Calculated properties

LDA (VWN) run on (001)-oriented NaCl-type rubidium bromide surface, 6.8 Å thick (remark: doubtful: it includes the strain energy of another functional's geometry) finished: γ_surf = 0.15 J/m2
r2SCAN run on (010)-oriented orthorhombic Pd1 Pt1 Si2 surface (Pmc2_1), 12.0 Å thick finished: workfunction = 4.76 eV
PBE run on Li7TaO6 (R3), N substituting for O (6-fold site), 16.7% N finished: cell spin magnetic moment = 1 μ_B, largest atomic spin magnetic moment = 0.261 μ_B
PBE+D3 run on Sn4S7Se (Cm) finished: hole effective mass m_h* harmonically averaged over directions = 0.766 m0
PBEsol run on monoclinic Ir1 Ru1 (C2/m) finished: unit-cell edge length a = 8.906 angstrom, unit-cell parameter b = 2.683 angstrom, length of lattice vector c = 4.652 angstrom, crystallographic density D_x = 17.79 g/cm3, average distance from each atom to its closest neighbor = 2.668 angstrom, cell angle beta (conventional cell) = 99.99 deg
PBE run on (010)-oriented monoclinic Li1 Na2 O6 Rh3 surface (C2/m), 9.4 Å thick finished: γ_surf = 1.57 J/m2
PET-MAD-S 1.6 (machine-learned potential) run on CuSi2P3 (P3m1), neutral Cu interstitial, 24-atom cell, from the pure elements finished: defect formation enthalpy ΔH_f = 0.85 eV
PBE+D3(BJ) run on 2H-stannic sulfide, freestanding sheet, 2-layer finished: conduction-band effective mass = 0.39 m0
PBEsol run on hexagonal TlMgCl3 (thallium magnesium trichloride) (P6_3/mmc) finished: hole effective mass m_h* harmonically averaged over directions = 1.661 m0
RPBE run on Zr3Ga2 (P4/mbm), (100) surface, 10.9 Å film finished: workfunction = 3.56 eV
PBEsol run on SrCuSb (P63/mmc), neutral Sr-on-Sb antisite, 24-atom cell, from the pure elements finished: defect formation enthalpy ΔH_f = 4.69 eV
PBEsol run on tetragonal Ga3 N1 Sb2 (I-4m2) finished: volume = 21.7 Å³ per atom
PBE+D3(BJ) run on hexagonal NbSe2 (niobium(IV) selenide) (P6_3/mmc), freestanding sheet, 2-layer (remark: doubtful) finished: workfunction = 5.54 eV
WC run on AuCu3-type lanthanum tristannide (remark: doubtful: the average over energy may be far from the value at the Fermi level itself, and can even change the other way) finished: density of states within about 0.4 eV of the Fermi energy = 0.586 states/eV per atom
PBEsol run on tetragonal Ag1 Cu2 Pd1 (P4/mmm), neutral vacant Cu site (Va_Cu), 32-atom host supercell finished: density of states within about 0.4 eV of the Fermi energy = 0.326 states/eV per atom
PBE run on trigonal S1 Se1 Sn1 Zn1 (P3m1) finished: crystallographic density D_x = 4.181 g/cm3, average distance from each atom to its closest neighbor = 2.524 angstrom, mean separation ⟨d⟩ between tin and its 4 closest neighbors = 3.041 angstrom
WC run on rhombohedral Ca1 Cd1 F4 (R-3m), Au substituting for Ca (Au_Ca), substituted fraction x = 1/4 (remark: doubtful: it includes the strain energy of another functional's geometry) finished: substitution energy E_sub = 10.95 eV
PET-OMat-S (machine-learned potential) run on S1 Se1 W1, N substituting for S (N_S) in a sheet, substituted fraction x = 1/12 finished: substitution energy E_sub = 1.57 eV
PBE0@PBE run on (11-20)-oriented trigonal ordered Ga0.5Al0.5Sb surface (P3m1), 8.8 Å thick finished: IP = 5.53 eV
PET-OMat-S (machine-learned potential) run on tetragonal Co1 Fe1 La2 Si2 (P-4m2), Ge substituting for Si (Ge_Si), substituted fraction x = 1/8 finished: substitution energy E_sub = 0.26 eV
LDA run on (11-20)-oriented rhombohedral C1 Ge1 Si2 surface (R3m), 6.8 Å thick finished: density of states within about 0.2 eV of the Fermi energy = 0.294 states/eV per atom
HSEsol run on (010)-oriented orthorhombic ordered Hf0.75Ti0.25O2 surface (Immm), 10.0 Å thick finished: IP = 8.37 eV
RPBE run on SnGe (F-43m), (110) surface, 11.0 Å film, hydrogen-capped (remark: doubtful: it includes the strain energy of another functional's geometry) finished: surface formation energy with respect to the bulk and H2 molecules = 0.317 J/m2
PBEsol run on lautite (CuAsS) (Pnma), (010) surface, 3.8 Å film finished: γ_surf = 0.44 J/m2